r2SCAN gives YNbO4 [P2/c] an average electron effective mass of 1.99 mₑ.
PBEsol gives a (11-20)-oriented surface of barium ruthenium oxide BaRu2O6 [#162] (7.9 Å thick) a density of states within about 0.2 eV of the Fermi energy of 0.468 states/eV per atom.
optPBE-vdW gives the (311) surface of L12 Ni3Fe [Pm-3m] (4.2 Å film) (remark: doubtful: it includes the strain energy of another functional's geometry) a specific surface energy of 2.45 J/m².
HSE06 predicts that a (11-20)-oriented surface of TiSiC2 [#160] (7.9 Å thick) (remark: doubtful: the cells may differ in a second way, such as a distortion that only some of them made, so their differences needn't come from the stated change) has a calculated smallest valence-to-conduction band gap at the same k-point of 0.732 eV.
r2SCAN gives a Pd substitutional on Ru in RuCoCu2 intermetallic [#123] (1 out of 9) (remark: doubtful) a total spin magnetic moment of the cell of 26.47 Bohr magnetons.
PBEsol predicts that a (100)-oriented surface of CaRhBi2 intermetallic [#129] (6.8 Å thick) has an electron work function of 3.67 eV.
HSE06 predicts that a (010)-oriented surface of RbNa2Bi intermetallic [#59] (10.8 Å thick) has an ionization potential of 2.96 eV.
r2SCAN predicts that a Zn substitutional on Mg in magnesium nickel antimonide MgNi4Sb [#216] (1 out of 4) has a lattice parameter a of 6.791 Å, an average bond length at the dopant site (16 nearest neighbors) of 2.832 Å and a ΔV_atom/V_atom of -0.672 %.